{"compound": "Ta5Rh4Pt(101)", "space_group": "#123", "system": "film thickness 11.2 Å", "method": "HISS", "remark": "doubtful: it includes the strain energy of another functional's geometry", "surface energy [J/m²]": 2.90}
{"compound": "YSc8(110)", "space_group": "#139", "system": "film thickness 13.8 Å", "method": "DFT-PBEsol", "work function [eV]": 2.89}
{"compound": "TiNbAl6", "space_group": "#123", "method": "hybrid DFT (HSE06)", "remark": "doubtful: it includes the strain energy of another functional's geometry", "energy of mixing from TiAl3 and NbAl3 in the Pm-3m structure [meV/atom]": 0.129}
{"compound": "ScNi9Ge2", "space_group": "#123", "method": "optPBE-vdW", "density of states within about 0.4 eV of the Fermi level [states/eV per atom]": 0.782}
{"compound": "Ca7Mg2SN5", "space_group": "#1", "system": "dopants on nearby sites", "method": "MACE-MPA-0+D3(BJ) (machine-learned potential)", "remark": "doubtful: the cells may differ in a second way, such as a distortion that only some of them made, so their differences needn't come from the stated change", "interaction energy of the pair (negative for attraction) [eV]": 0.529}
{"compound": "ordered WSe1.5Te0.5", "space_group": "#10", "method": "rVV10", "hole mass (harmonic mean over directions) [m_e]": 1.022, "shear modulus (Hill average) [GPa]": 31.46, "Young's modulus (Hill average) [GPa]": 77.35, "Poisson's ratio (Hill average)": 0.230}
{"compound": "In3Ga2AlN3As3", "space_group": "#8", "method": "WC", "density of states within about 0.4 eV of the Fermi level [states/eV per atom]": 0.140}
{"compound": "WCo5(10-10)", "space_group": "#189", "system": "film thickness 11.3 Å", "method": "EAM (force field)", "surface energy [J/m²]": 2.06}
{"compound": "MgY3Pd2CuAl2", "space_group": "#38", "system": "neutral Cu on the Pd site, calculated in a cell of 36 atoms", "method": "r2SCAN+SOC", "density of states within about 0.4 eV of the Fermi level [states/eV per atom]": 0.593}
{"compound": "Th2NBiO", "space_group": "#119", "method": "DFT-PBEsol", "lattice constant a [Å]": 4.052, "lattice constant c [Å]": 12.84, "density [g/cm³]": 11.07, "mean distance to the nearest neighbour [Å]": 2.585, "shortest distance between two atoms [Å]": 2.356}
{"compound": "ordered Si0.5Ge0.375Sn0.125", "space_group": "#38", "system": "neutral Si vacancy (next to 2 Ge, 1 Si and 1 Sn), pure-element reservoirs, 32-atom supercell", "method": "hybrid DFT (HSE06)", "remark": "doubtful: it includes the strain energy of another functional's geometry", "formation energy [eV]": 1.93}
{"compound": "SrN6(010)", "space_group": "#70", "system": "film thickness 14.4 Å", "method": "DFT-PBEsol", "surface energy [J/m²]": 0.35}
{"compound": "La2PdAgGe2", "space_group": "#187", "system": "neutral interstitial N, pure-element reservoirs, 24-atom supercell", "method": "DFT (r2SCAN)", "formation energy [eV]": -0.78}
{"compound": "ordered Hg0.2Zn0.8S0.2Te0.5Se0.3", "space_group": "#5", "method": "DFT-PBEsol", "onset of strong absorption (10 per μm) [eV]": 1.752, "reflectance at 589 nm [%]": 30.24, "refractive index at 589 nm": 3.346, "extinction coefficient at 589 nm": 0.546, "refractive index at 193 nm": 1.720, "extinction coefficient at 193 nm": 2.404}
{"compound": "Sc5SiSe4", "system": "film with its surfaces parallel to the (100) planes, ~9 Å slab cut parallel to {310} of the cubic parent structure, with S occupying the outermost Se sites", "method": "WC", "work function [eV]": 2.79}
{"compound": "Ba2CaMoO6", "space_group": "C2/m", "system": "neutral O vacancy (5-fold site), 30-atom cell", "method": "DFT (r2SCAN)", "remark": "doubtful", "net spin moment of the cell [μB]": 2}